{"formula": "Co2Mo", "sg": "Fd-3m", "xc": "PET-OMat-S (machine-learned potential)", "lowest zone-centre optic mode frequency (negative when imaginary) [cm⁻¹]": -45.76}
{"formula": "SnO2", "sg": "C2221", "xc": "DFT (PBE)", "lowest zone-centre optic mode frequency (negative when imaginary) [cm⁻¹]": -55.17}
{"formula": "Zn4HgS5", "sg": "I-4m2", "xc": "Stillinger-Weber (force field)", "lowest zone-centre optic mode frequency (negative when imaginary) [cm⁻¹]": 45.41}
{"formula": "HgS", "sg": "P63mc", "xc": "Stillinger-Weber (force field)", "lowest zone-centre optic mode frequency (negative when imaginary) [cm⁻¹]": 26.69}
{"formula": "nantokite (copper(I) chloride)", "case": "+2% strain along the [001] axis, no transverse cell relaxation", "xc": "PBE+D4", "lowest zone-centre optic mode frequency (negative when imaginary) [cm⁻¹]": 135.3}
{"formula": "In2CdGeO6", "sg": "P-6m2", "xc": "MACE-MPA-0 (machine-learned potential)", "lowest zone-centre optic mode frequency (negative when imaginary) [cm⁻¹]": -155.8}
{"formula": "GaAlBi2O6", "sg": "R3", "xc": "MACE-MPA-0 (machine-learned potential)", "lowest zone-centre optic mode frequency (negative when imaginary) [cm⁻¹]": 78.40}
{"formula": "NaSnP", "sg": "P63mc", "case": "+3% biaxial strain in the (10-10) plane, other dimensions held", "xc": "DFT (PBE)", "lowest zone-centre optic mode frequency (negative when imaginary) [cm⁻¹]": 22.78}
{"formula": "Zn4S2SeTe", "sg": "P3m1", "xc": "PET-OMat-S (machine-learned potential)", "lowest zone-centre optic mode frequency (negative when imaginary) [cm⁻¹]": 37.72}
{"formula": "TaRhBa3O7", "sg": "I4mm", "xc": "MACE-MPA-0 (machine-learned potential)", "lowest zone-centre optic mode frequency (negative when imaginary) [cm⁻¹]": 28.80}
{"formula": "Al2CS", "sg": "P3m1", "xc": "DFT (PBEsol)", "lowest zone-centre optic mode frequency (negative when imaginary) [cm⁻¹]": 144.7, "average high-frequency dielectric constant": 7.235, "isotropically averaged refractive index n(λ → ∞)": 2.690, "signed birefringence (n_ε − n_ω)": 0.188}
{"formula": "α-GeTe", "sg": "R3m", "xc": "PET-MAD-S 1.6 (machine-learned potential)", "lowest zone-centre optic mode frequency (negative when imaginary) [cm⁻¹]": 111.9}
{"formula": "Sn2Cu2Ni3Co", "sg": "Pm", "xc": "MACE-MPA-0 (machine-learned potential)", "lowest zone-centre optic mode frequency (negative when imaginary) [cm⁻¹]": 84.69}
{"formula": "BaNi2GeSn", "sg": "I4mm", "xc": "PET-OMat-S (machine-learned potential)", "lowest zone-centre optic mode frequency (negative when imaginary) [cm⁻¹]": -50.52}
{"formula": "Ga5In3N8", "sg": "Pm", "xc": "MACE-MPA-0 (machine-learned potential)", "lowest zone-centre optic mode frequency (negative when imaginary) [cm⁻¹]": 92.32}
{"formula": "W2CrO9", "sg": "P-3m1", "xc": "MACE-MPA-0 (machine-learned potential)", "lowest zone-centre optic mode frequency (negative when imaginary) [cm⁻¹]": -338.3}
{"formula": "SrTiO3 (STO)", "sg": "P4mm", "case": "at p = 15 GPa", "xc": "DFT (PBEsol)", "lowest zone-centre optic mode frequency (negative when imaginary) [cm⁻¹]": 131.0, "average high-frequency dielectric constant": 6.279, "isotropically averaged refractive index n(λ → ∞)": 2.506, "signed birefringence (n_ε − n_ω)": 0.000, "experiment": "SrTiO3 (cubic, Pm-3m) at ambient pressure: refractive index 2.409 (at 589 nm, synthetic); SrTiO3 (perovskite, Pm-3m) at ambient pressure: electronic permittivity 5.2; SrTiO3 (phase not stated) at ambient pressure: size of the birefringence 0.001 (single crystal, 99% 18O-substituted, ferroelectric, approximate low-temperature maximum, zero field, rotating analyzer)"}
{"formula": "Al3ScC3", "sg": "P-6m2", "xc": "DFT (PBEsol)", "lowest zone-centre optic mode frequency (negative when imaginary) [cm⁻¹]": 108.4}
{"formula": "Al3GaIn2P6", "sg": "P3m1", "xc": "PET-OMat-S (machine-learned potential)", "lowest zone-centre optic mode frequency (negative when imaginary) [cm⁻¹]": 39.76}
{"formula": "ZnCdO2", "sg": "P3m1", "case": "under biaxial strain of -0.75% in the (0001) plane", "xc": "DFT (PBEsol)", "lowest zone-centre optic mode frequency (negative when imaginary) [cm⁻¹]": 61.73}
{"formula": "2H-CuGaO2", "sg": "P63/mmc", "xc": "DFT (PBEsol)", "lowest zone-centre optic mode frequency (negative when imaginary) [cm⁻¹]": 54.27}
{"formula": "PtPdSe2S2", "case": "two-dimensional crystal", "xc": "PET-OMAD-S+D3(BJ) (machine-learned potential)", "lowest zone-centre optic mode frequency (negative when imaginary) [cm⁻¹]": 94.81}
{"formula": "GeSi3", "sg": "Fmm2", "case": "uniaxial strain ∥ [001]: -0.5%", "xc": "SevenNet-l3i5 (machine-learned potential)", "lowest zone-centre optic mode frequency (negative when imaginary) [cm⁻¹]": 152.3}
{"formula": "Zr3Si3N8", "sg": "P-6", "xc": "DFT (PBE)", "lowest zone-centre optic mode frequency (negative when imaginary) [cm⁻¹]": -100.7}